{"compound": "Mg₂Pd₅Ag₃Au₂", "space_group": "Cm, No. 8", "method": "vdW-DF-C09", "remark": "doubtful: it includes the strain energy of another functional's geometry", "energy of mixing from Mg2Pd5Au5 and Mg2Pd5Ag5 in the C2/m structure [meV/atom]": -13.37}